Simulation summary

Formula	Symmetry	System	measured	Method	Remark	Ionization potential [eV]
(001)-oriented LuInO3 surface	Pnma, no. 62	d_slab = 10.8 Å	-	HSE06	-	6.74
(100)-oriented CsRbBi2S4 surface	C2, no. 5	d_slab = 19.6 Å	-	r²SCAN	-	4.94
(010)-oriented P4N6O surface	Pnnm, no. 58	d_slab = 3.4 Å	-	r²SCAN+D3(BJ)-ATM	-	6.09
Al2B2P3Sb	R3m	(11-20) surface, 7.3 Å film	-	r²SCAN	-	5.23
(110)-oriented Cs2Sb surface	Pnma, no. 62	d_slab = 8.8 Å	-	PBEsol	-	1.53
Zr2Sn2S7Se	Pm	sheet, 1 layer	-	vdW-DF2	doubtful	6.80
SiS2 (silicon(IV) sulfide)	-	Ga atom occupying a Si lattice site in a sheet, Ga doping level: 6.25%	-	HSE06	doubtful: the run may have ended in a false, metastable or unconverged electronic or spin state	6.89
(11-20)-oriented SrPb2Te3 surface	P-3m1, no. 164	d_slab = 11.5 Å	-	sX-LDA	-	4.74
(001)-oriented ordered Ga0.2Al0.8N surface	Immm, no. 71	d_slab = 21.7 Å	-	HISS	-	5.61
(010)-oriented Ag2HgGeSSe3 surface	Cm, no. 8	d_slab = 16.6 Å	-	MS-B86bl	-	5.72
(10-10)-oriented rhombohedral sodium azide surface	-	d_slab = 6.3 Å	-	rMS-RPBEl	-	5.01
MgMn2Cl6	C2/m, no. 12	two-dimensional (2D) nanosheet, thickness 1 layer	-	HISS	not the ground state	8.51
(11-20)-oriented BaThSb2 surface	R-3m, no. 166	d_slab = 4.6 Å	-	r²SCAN+SOC	-	4.11
(11-20)-oriented SrCuSb surface	P6_3/mmc, no. 194	d_slab = 4.5 Å	-	optPBE-vdW	-	4.02
GeO (germanous oxide)	Pca2_1, no. 29	two-dimensional (2D) nanosheet, layer count 2	-	LDA	-	5.22
In2O3 (indium sesquioxide)	R-3, no. 148	(11-20) surface plane, d_slab = 8.3 Å	In2O3 (Ia-3): ionisation energy 8.15 eV	r²SCAN	-	6.87
BiSbSeTe2	-	Sn substituting for Sb in a sheet, 1 in 7	-	r²SCAN	doubtful	5.06
(100)-oriented InGaAl2P4 surface	I-42m, no. 121	d_slab = 13.9 Å	-	LDA	-	5.51
(11-20)-oriented SrHfP2 surface	R3m, no. 160	d_slab = 9.6 Å	-	r²SCAN	-	3.41
(001)-oriented IrAsTe surface	P2_1/c, no. 14	d_slab = 15.5 Å	-	HSE06	-	5.24
Hf3ZrS2Se6	-	two-dimensional (2D) nanosheet	-	HSEsol	-	6.36
Tl4ZrSe4	C2/m, no. 12	two-dimensional (2D) nanosheet, layer count 2	-	HSE06	-	4.73
(100)-oriented BeCdSe2 surface	Pmn2_1, no. 31	d_slab = 7.8 Å	-	r²SCAN	-	6.25
InSe (indium(II) selenide)	-	two-dimensional (2D) nanosheet	-	vdW-DF-C09	-	6.14
Mg2CdZnSe4	Cm	(010) surface, 8.3 Å film	-	PBEsol	-	6.08
(100)-oriented AuTlS2 surface	P4/mbm, no. 127	d_slab = 14.8 Å	-	HISS+SOC	-	5.95
(11-20)-oriented Sc6TeO12 surface	R-3, no. 148	d_slab = 9.2 Å	-	N12-SX	-	6.17
MnBr2 (manganese dibromide)	P6_3mc, no. 186	two-dimensional (2D) nanosheet, layer count 2	-	rev-vdW-DF2	-	6.06
(11-20)-oriented SnGe4S2Se3 surface	R3m, no. 160	d_slab = 7.8 Å	-	r²SCAN	doubtful: the cells may differ in a second way, such as a distortion that only some of them made, so their differences needn't come from the stated change	4.99
Sc2Te3	R-3c	(0001) surface, 13.2 Å film	-	PBEsol	-	5.37
(010)-oriented CaScCuSe3 surface	P2_1/m, no. 11	d_slab = 7.7 Å	-	r²SCAN+D3(BJ)	-	5.19
(010)-oriented Ba2AlSiP surface	P2_1/m, no. 11	d_slab = 17.3 Å	-	HSE12	-	3.22